isolated neutral Na–Mn atom pair, lowest state found, referenced to the free atoms by scalar-relativistic Hartree-Fock (remark: not checked against measurements) => interaction energy at a separation of 2.8 Å 0.302 eV
isolated neutral H–Au atom pair, lowest state found, referenced to the free atoms by scalar-relativistic CCSD(T) (remark: not checked against measurements) => interaction energy at a separation of 0.7 Å 38.60 eV, interaction energy at a separation of 0.8 Å 20.65 eV, interaction energy at a separation of 0.9 Å 10.30 eV, interaction energy at a separation of 1 Å 4.200 eV, interaction energy at a separation of 1.1 Å 0.612 eV, interaction energy at a separation of 1.2 Å -1.452 eV
isolated neutral B–Kr atom pair, lowest state found, referenced to the free atoms by scalar-relativistic MP2 (remark: not checked against measurements) => interaction energy at a separation of 2.6 Å 0.202 eV, interaction energy at a separation of 2.8 Å 0.091 eV, interaction energy at a separation of 3 Å 0.030 eV
isolated neutral C–Mg atom pair, lowest state found, referenced to the free atoms by scalar-relativistic Hartree-Fock (remark: not checked against measurements) => interaction energy at a separation of 0.07 Å 9413.2 eV, interaction energy at a separation of 0.1 Å 5606.5 eV, interaction energy at a separation of 0.125 Å 3936.6 eV, interaction energy at a separation of 0.15 Å 2899.6 eV, interaction energy at a separation of 0.2 Å 1753.7 eV, interaction energy at a separation of 0.25 Å 1169.8 eV
isolated neutral Na–Pb atom pair, lowest state found, referenced to the free atoms by scalar-relativistic r2SCAN (remark: not checked against measurements) => interaction energy at a separation of 0.6 Å 769.9 eV, interaction energy at a separation of 0.7 Å 459.1 eV, interaction energy at a separation of 0.8 Å 288.6 eV
isolated neutral Al–Re atom pair, lowest state found, referenced to the free atoms by scalar-relativistic r2SCAN (remark: not checked against measurements; lacks spin-orbit coupling, which matters here) => interaction energy at a separation of 0.9 Å 178.0 eV, interaction energy at a separation of 1 Å 113.4 eV, interaction energy at a separation of 1.1 Å 72.63 eV, interaction energy at a separation of 1.2 Å 46.63 eV, interaction energy at a separation of 1.3 Å 30.38 eV, interaction energy at a separation of 1.4 Å 19.48 eV
isolated neutral Ti–Xe atom pair, lowest state found, referenced to the free atoms by scalar-relativistic PBE0 (remark: not checked against measurements) => interaction energy at a separation of 2 Å 5.017 eV, interaction energy at a separation of 2.2 Å 2.352 eV, interaction energy at a separation of 2.4 Å 1.073 eV, interaction energy at a separation of 2.6 Å 0.486 eV, interaction energy at a separation of 2.8 Å 0.232 eV, interaction energy at a separation of 3 Å 0.129 eV
an isolated pair of neutral Li and Ne atoms, lowest electronic state found, relative to the separate atoms by scalar-relativistic ωB97M-V (remark: not checked against measurements) => interaction energy at a separation of 0.05 Å 6307.9 eV, interaction energy at a separation of 0.07 Å 4060.1 eV, interaction energy at a separation of 0.1 Å 2458.5 eV, interaction energy at a separation of 0.125 Å 1746.8 eV, interaction energy at a separation of 0.15 Å 1291.4 eV, interaction energy at a separation of 0.2 Å 761.6 eV
isolated neutral Cl–Au atom pair, lowest state found, referenced to the free atoms by scalar-relativistic CCSD(T) (remark: not checked against measurements) => interaction energy at a separation of 1.8 Å -0.126 eV, interaction energy at a separation of 2 Å -2.341 eV
an isolated pair of neutral Si and S atoms, lowest electronic state found, relative to the separate atoms by scalar-relativistic PBE0 (remark: not checked against measurements) => interaction energy at a separation of 0.4 Å 1098.7 eV, interaction energy at a separation of 0.45 Å 806.7 eV, interaction energy at a separation of 0.5 Å 594.2 eV, interaction energy at a separation of 0.6 Å 340.2 eV, interaction energy at a separation of 0.7 Å 208.6 eV, interaction energy at a separation of 0.8 Å 135.0 eV
isolated neutral Ne–Al atom pair, lowest state found, referenced to the free atoms by scalar-relativistic CCSD(T) (remark: not checked against measurements; the basis may hold a barely bound electron too tightly) => interaction energy at a separation of 0.125 Å 6875.0 eV
isolated neutral Ne–I atom pair, lowest state found, referenced to the free atoms by scalar-relativistic PBE0 (remark: not checked against measurements) => interaction energy at a separation of 0.5 Å 1029.7 eV, interaction energy at a separation of 0.6 Å 594.5 eV, interaction energy at a separation of 0.7 Å 368.1 eV, interaction energy at a separation of 0.8 Å 233.5 eV, interaction energy at a separation of 0.9 Å 145.8 eV, interaction energy at a separation of 1 Å 90.95 eV
isolated neutral Sc–Rb atom pair, lowest state found, referenced to the free atoms by scalar-relativistic LDA (remark: not checked against measurements) => interaction energy at a separation of 0.25 Å 8337.0 eV, interaction energy at a separation of 0.3 Å 5464.3 eV, interaction energy at a separation of 0.35 Å 3801.0 eV, interaction energy at a separation of 0.4 Å 2645.4 eV, interaction energy at a separation of 0.45 Å 1864.7 eV, interaction energy at a separation of 0.5 Å 1357.4 eV
an isolated pair of neutral Ne and Zr atoms, lowest electronic state found, relative to the separate atoms by scalar-relativistic LDA (remark: not checked against measurements) => interaction energy at a separation of 1.8 Å 1.762 eV, interaction energy at a separation of 2 Å 0.648 eV, interaction energy at a separation of 2.2 Å 0.236 eV, interaction energy at a separation of 2.4 Å 0.079 eV, interaction energy at a separation of 2.6 Å 0.029 eV, interaction energy at a separation of 2.8 Å 0.017 eV
isolated neutral Si–Se atom pair, lowest state found, referenced to the free atoms by scalar-relativistic LDA (remark: not checked against measurements) => interaction energy at a separation of 0.2 Å 9007.2 eV, interaction energy at a separation of 0.25 Å 5620.4 eV, interaction energy at a separation of 0.3 Å 3648.5 eV, interaction energy at a separation of 0.35 Å 2469.3 eV, interaction energy at a separation of 0.4 Å 1742.8 eV, interaction energy at a separation of 0.45 Å 1277.2 eV
isolated neutral Si–Ir atom pair, lowest state found, referenced to the free atoms by scalar-relativistic CCSD(T) (remark: not checked against measurements; lacks spin-orbit coupling, which matters here) => interaction energy at a separation of 0.9 Å 190.8 eV, interaction energy at a separation of 1 Å 118.4 eV, interaction energy at a separation of 1.1 Å 72.24 eV, interaction energy at a separation of 1.2 Å 43.65 eV, interaction energy at a separation of 1.3 Å 25.65 eV, interaction energy at a separation of 1.4 Å 14.08 eV
an isolated pair of neutral Na and Sb atoms, lowest electronic state found, relative to the separate atoms by scalar-relativistic LDA (remark: not checked against measurements) => interaction energy at a separation of 0.5 Å 1074.1 eV, interaction energy at a separation of 0.6 Å 615.7 eV, interaction energy at a separation of 0.7 Å 379.6 eV, interaction energy at a separation of 0.8 Å 242.7 eV, interaction energy at a separation of 0.9 Å 152.2 eV, interaction energy at a separation of 1 Å 95.42 eV
isolated neutral Rh–Hg atom pair, lowest state found, referenced to the free atoms by scalar-relativistic PBE0 (remark: not checked against measurements) => interaction energy at a separation of 0.9 Å 453.8 eV, interaction energy at a separation of 1 Å 284.4 eV, interaction energy at a separation of 1.1 Å 183.6 eV, interaction energy at a separation of 1.2 Å 119.8 eV, interaction energy at a separation of 1.3 Å 78.59 eV, interaction energy at a separation of 1.4 Å 51.50 eV
isolated neutral Al–P atom pair, lowest state found, referenced to the free atoms by scalar-relativistic Hartree-Fock (remark: not checked against measurements) => interaction energy at a separation of 0.9 Å 78.74 eV, interaction energy at a separation of 1 Å 54.26 eV, interaction energy at a separation of 1.1 Å 38.11 eV, interaction energy at a separation of 1.2 Å 26.76 eV, interaction energy at a separation of 1.3 Å 18.46 eV, interaction energy at a separation of 1.4 Å 12.34 eV
isolated neutral Si–Cs atom pair, lowest state found, referenced to the free atoms by scalar-relativistic ωB97M-V (remark: not checked against measurements) => interaction energy at a separation of 2 Å 3.476 eV, interaction energy at a separation of 2.2 Å 1.280 eV, interaction energy at a separation of 2.4 Å 0.172 eV, interaction energy at a separation of 2.6 Å -0.615 eV, interaction energy at a separation of 2.8 Å -1.244 eV
an isolated pair of neutral N and Xe atoms, lowest electronic state found, relative to the separate atoms by scalar-relativistic PBE0 (remark: not checked against measurements) => interaction energy at a separation of 1.8 Å 2.576 eV, interaction energy at a separation of 2 Å 1.973 eV, interaction energy at a separation of 2.2 Å 1.364 eV, interaction energy at a separation of 2.4 Å 0.744 eV, interaction energy at a separation of 2.6 Å 0.390 eV, interaction energy at a separation of 2.8 Å 0.196 eV
isolated neutral Kr–Rb atom pair, lowest state found, referenced to the free atoms by scalar-relativistic ωB97M-V (remark: not checked against measurements) => interaction energy at a separation of 1.3 Å 69.29 eV, interaction energy at a separation of 1.4 Å 50.71 eV, interaction energy at a separation of 1.5 Å 37.73 eV, interaction energy at a separation of 1.6 Å 27.77 eV, interaction energy at a separation of 1.8 Å 15.08 eV, interaction energy at a separation of 2 Å 8.102 eV
an isolated pair of neutral Mn and Bi atoms, lowest electronic state found, relative to the separate atoms by scalar-relativistic LDA (remark: not checked against measurements; lacks spin-orbit coupling, which matters here) => interaction energy at a separation of 1.6 Å 13.84 eV, interaction energy at a separation of 1.8 Å 3.982 eV, interaction energy at a separation of 2 Å -0.055 eV, interaction energy at a separation of 2.2 Å -1.721 eV, interaction energy at a separation of 2.4 Å -2.176 eV
isolated neutral Kr–Pt atom pair, lowest state found, referenced to the free atoms by scalar-relativistic PBE0 (remark: not checked against measurements; lacks spin-orbit coupling, which matters here) => interaction energy at a separation of 1.8 Å 4.835 eV, interaction energy at a separation of 2 Å 1.310 eV, interaction energy at a separation of 2.2 Å 0.190 eV, interaction energy at a separation of 2.4 Å -0.007 eV, interaction energy at a separation of 2.6 Å 0.090 eV
an isolated pair of neutral F and Cr atoms, lowest electronic state found, relative to the separate atoms by scalar-relativistic Hartree-Fock (remark: not checked against measurements) => interaction energy at a separation of 0.125 Å 10614.4 eV, interaction energy at a separation of 0.15 Å 7716.2 eV, interaction energy at a separation of 0.2 Å 4412.3 eV, interaction energy at a separation of 0.25 Å 2736.3 eV, interaction energy at a separation of 0.3 Å 1820.1 eV, interaction energy at a separation of 0.35 Å 1278.4 eV
isolated neutral Si–Kr atom pair, lowest state found, referenced to the free atoms by scalar-relativistic CCSD(T) (remark: not checked against measurements) => interaction energy at a separation of 1.1 Å 74.54 eV, interaction energy at a separation of 1.2 Å 51.31 eV, interaction energy at a separation of 1.3 Å 35.02 eV, interaction energy at a separation of 1.4 Å 23.82 eV, interaction energy at a separation of 1.5 Å 16.19 eV, interaction energy at a separation of 1.6 Å 11.03 eV
isolated neutral B–Lu atom pair, lowest state found, referenced to the free atoms by scalar-relativistic PBE0 (remark: not checked against measurements) => interaction energy at a separation of 1 Å 38.74 eV, interaction energy at a separation of 1.1 Å 23.45 eV, interaction energy at a separation of 1.2 Å 14.43 eV, interaction energy at a separation of 1.3 Å 8.991 eV, interaction energy at a separation of 1.4 Å 5.550 eV, interaction energy at a separation of 1.5 Å 3.280 eV
an isolated pair of neutral Mo and Ta atoms, lowest electronic state found, relative to the separate atoms by scalar-relativistic r2SCAN (remark: not checked against measurements; lacks spin-orbit coupling, which matters here) => interaction energy at a separation of 1.1 Å 125.1 eV, interaction energy at a separation of 1.2 Å 73.66 eV, interaction energy at a separation of 1.3 Å 42.17 eV, interaction energy at a separation of 1.4 Å 22.80 eV, interaction energy at a separation of 1.5 Å 11.05 eV, interaction energy at a separation of 1.6 Å 4.189 eV
isolated neutral B–Ge atom pair, lowest state found, referenced to the free atoms by scalar-relativistic MP2 (remark: not checked against measurements) => interaction energy at a separation of 0.1 Å 11157.8 eV, interaction energy at a separation of 0.125 Å 7735.0 eV, interaction energy at a separation of 0.15 Å 5590.8 eV, interaction energy at a separation of 0.2 Å 3171.4 eV, interaction energy at a separation of 0.25 Å 1966.2 eV, interaction energy at a separation of 0.3 Å 1313.3 eV
isolated neutral Pd–Pb atom pair, lowest state found, referenced to the free atoms by scalar-relativistic Hartree-Fock (remark: not checked against measurements; lacks spin-orbit coupling, which matters here) => interaction energy at a separation of 1.2 Å 138.6 eV, interaction energy at a separation of 1.3 Å 90.85 eV, interaction energy at a separation of 1.4 Å 59.16 eV, interaction energy at a separation of 1.5 Å 38.34 eV, interaction energy at a separation of 1.6 Å 24.76 eV, interaction energy at a separation of 1.8 Å 9.769 eV
isolated neutral Sc–Mo atom pair, lowest state found, referenced to the free atoms by scalar-relativistic Hartree-Fock (remark: not checked against measurements) => interaction energy at a separation of 1.2 Å 49.94 eV, interaction energy at a separation of 1.3 Å 32.76 eV, interaction energy at a separation of 1.4 Å 21.63 eV, interaction energy at a separation of 1.5 Å 14.31 eV, interaction energy at a separation of 1.6 Å 9.821 eV, interaction energy at a separation of 1.8 Å 5.377 eV
an isolated pair of neutral Tc and Rh atoms, lowest electronic state found, relative to the separate atoms by scalar-relativistic CCSD(T) (remark: not checked against measurements) => interaction energy at a separation of 1.1 Å 111.8 eV, interaction energy at a separation of 1.2 Å 66.34 eV, interaction energy at a separation of 1.3 Å 38.56 eV, interaction energy at a separation of 1.4 Å 21.33 eV, interaction energy at a separation of 1.5 Å 10.95 eV, interaction energy at a separation of 1.6 Å 4.841 eV